{"formula": "two-dimensional CuInP2S6 monolayer of the CuInP2S6 type", "case": "at +2% biaxial strain, in a form with the mobile ion in the middle plane, moved towards the other metal, on the polar form's lattice", "xc": "r2SCAN+rVV10", "remark": "not checked against measurements", "energy relative to the polar form [meV per 10-atom cell]": 247.91}
{"formula": "CuInP2S6-type monolayer of CuInP2Se6", "case": "in a form that is antipolar, with alternate rows of cells reversed, on the polar form's lattice", "xc": "r2SCAN", "remark": "not checked against measurements", "energy relative to the polar form [meV per 10-atom cell]": -29.7}